Computed values

Task: estimate the r2SCAN result for Cu2HgSnTe2S2 (space group C2).
Answer: net magnetic moment μ 0.00 μB/atom

Task: estimate the HSE06 result for Ag8MnGa7O16 (space group C2/m).
Answer: E_f -1.27 eV/atom

Task: estimate the HSE06+D3 result for Bi2AlS4Cl (space group C2/m).
Answer: calculated smallest valence-to-conduction band separation at the same k-point 2.43 eV, calculated Eg^SOC 2.14 eV, mass per unit volume 6.04 g/cm³ and signed distance to the hull of all other phases (positive above) 4 meV per atom

Q: What does r2SCAN give for Sc3Ni2In4 (space group P-6)?
A: The net magnetic moment μ is 0.00 μB/atom.

Q: What does r2SCANh give for TlGaSe2 (space group I4/mcm)?
A: The net magnetic moment μ is 0.00 μB/atom.

Q: What does HSE06 give for gamma-tellurium dioxide (space group P2_12_12_1)?
A: The net magnetic moment μ is 0.00 μB/atom.

Q: What does r2SCAN give for BaMg2O3 (barium magnesium oxide) (space group Immm) (spin-unpolarized)?
A: The volume is 13.4 Å^3/atom.

Task: estimate the HSE06+D3 result for NaTmTi2O6 (space group Pmn21).
Answer: mass per unit volume 6.10 g/cm³ and signed distance to the hull of all other phases (positive above) -6 meV per atom